Simulation summary

| Formula | Symmetry | System | Theory | Remark | Result |
|---|---|---|---|---|---|
| HfZrCN (112̄0) surface | #156 | 4.8 Å film | AM05 | - | density of states within about 0.2 eV of the Fermi level 0.567 states/eV per atom |
| Ru₄Ir₄Co | - | thin (100)-oriented layer, about 8 Å thick (on the ordered crystal's own axes) | PBEsol | - | density of states within about 0.2 eV of the Fermi level 1.363 states/eV per atom; spin polarisation near the Fermi level -7.45 %; largest spin moment on one atom 0.987 μB |
| Ti4CuGa5 | P4/m | (110) surface, 8.8 Å film | HSE06 | - | density of states within about 0.2 eV of the Fermi level 0.489 states/eV per atom |
| Cu₈Sb (110) surface | #139 | 11.0 Å film | r2SCAN+SOC | - | density of states within about 0.2 eV of the Fermi level 0.296 states/eV per atom |
| Y₄PdCu₂Zn (112̄0) surface | #166 | 9.8 Å film | r2SCAN | - | density of states within about 0.2 eV of the Fermi level 0.816 states/eV per atom |
| PdNiCu | I4mm | (110) surface, 3.7 Å film | vdW-DF-cx | - | density of states within about 0.2 eV of the Fermi level 1.582 states/eV per atom; spin polarisation near the Fermi level -72.44 %; largest spin moment on one atom 0.727 μB |
| ordered Ba₁.₅Sr₁.₅Mg (100) surface | #71 | 8.9 Å film | HISS | - | density of states within about 0.2 eV of the Fermi level 1.066 states/eV per atom |
| LaNi₂Zn₅ (010) surface | #71 | 3.6 Å film | BLYP | - | density of states within about 0.2 eV of the Fermi level 0.356 states/eV per atom |
| ordered In₀.₈Ga₀.₂Te₀.₆Se₀.₄ | #166 | - | r2SCAN+SOC | doubtful | density of states within about 0.2 eV of the Fermi level 0.449 states/eV per atom |
| W₂PtPd₃ | - | thin (110)-oriented layer, about 9 Å thick (on the ordered crystal's own axes), with Cu for the outermost Pd | HSE06 | - | density of states within about 0.2 eV of the Fermi level 0.352 states/eV per atom |
| ScSb | P63/mmc | (11-20) surface, 6.1 Å film | WC | doubtful | density of states within about 0.2 eV of the Fermi level 0.487 states/eV per atom |
| LaZnAl (100) surface | #62 | 11.5 Å film | HSE06 | - | density of states within about 0.2 eV of the Fermi level 0.493 states/eV per atom |
| CaNiSi₂ (112̄0) surface | #194 | 7.7 Å film | HISS | - | density of states within about 0.2 eV of the Fermi level 0.270 states/eV per atom |
| Cu₈Al | #139 | - | TM | - | density of states within about 0.2 eV of the Fermi level 0.330 states/eV per atom |
| MgSc₂Ir (110) surface | #225 | 9.4 Å film | BLYP | - | density of states within about 0.2 eV of the Fermi level 0.969 states/eV per atom |
| Si₄C (101) surface | #141 | 10.4 Å film | r2SCAN+D3(BJ)-ATM | - | density of states within about 0.2 eV of the Fermi level 0.255 states/eV per atom |
| Ti₂Al₃ | - | thin (100)-oriented layer, about 8 Å thick ({110} on the underlying cubic axes) | PBEsol | - | density of states within about 0.2 eV of the Fermi level 0.821 states/eV per atom |
| Rh₄Ni (001) surface | #139 | 18.2 Å film | PBEsol | - | density of states within about 0.2 eV of the Fermi level 1.687 states/eV per atom |
| Ti₄Mo₃ | - | thin (101̄1)-oriented layer, about 11 Å thick ({433} on the underlying cubic axes), with Ta for the outermost Ti | HSEsol | - | density of states within about 0.2 eV of the Fermi level 0.937 states/eV per atom |
| Y₂Sb (100) surface | #129 | 11.0 Å film | PBEsol | - | density of states within about 0.2 eV of the Fermi level 1.127 states/eV per atom |
| Au₅Al | - | thin (101̄0)-oriented layer, about 13 Å thick ({11-20} on the underlying hexagonal axes) | TM | - | density of states within about 0.2 eV of the Fermi level 0.332 states/eV per atom |
| Sn₃Se₄ | #166 | - | LDA | - | density of states within about 0.2 eV of the Fermi level 0.463 states/eV per atom |
| Hf₃Rh₂PdAl₃ (101̄0) surface | #189 | 12.3 Å film | BEEF-vdW | - | density of states within about 0.2 eV of the Fermi level 0.728 states/eV per atom |
| WCo₂Al (110) surface | #123 | 3.8 Å film | r2SCAN+rVV10 | - | density of states within about 0.2 eV of the Fermi level 0.973 states/eV per atom |
| Zr₂GaN (112̄0) surface | #160 | 6.4 Å film | r2SCAN+SOC | - | density of states within about 0.2 eV of the Fermi level 0.682 states/eV per atom |
| Y₂ZnIn | - | thin (110)-oriented layer, about 10 Å thick, with Sn for the outermost In | LDA | - | density of states within about 0.2 eV of the Fermi level 0.664 states/eV per atom |
| TaMo₁₀ (100) surface | #12 | 5.6 Å film | PBEsol | - | density of states within about 0.2 eV of the Fermi level 1.065 states/eV per atom |
| Ag₂PdSn | #187 | - | r2SCAN | - | density of states within about 0.2 eV of the Fermi level 0.454 states/eV per atom; mean Fermi velocity 7.460 10⁵ m/s |
| RhAl₃ (112̄0) surface | #194 | 8.5 Å film | r2SCAN | - | density of states within about 0.2 eV of the Fermi level 0.279 states/eV per atom |
| In₆GaBi₂ (001) surface | #12 | 7.9 Å film | HISS | - | density of states within about 0.2 eV of the Fermi level 0.366 states/eV per atom |
| Ti₄Mo | #87 | - | PBEsol | - | density of states within about 0.2 eV of the Fermi level 1.555 states/eV per atom |
| V₂IrTe₆ | #12 | - | HSE06 | - | density of states within about 0.2 eV of the Fermi level 0.182 states/eV per atom; spin polarisation near the Fermi level 12.25 %; largest spin moment on one atom 2.010 μB |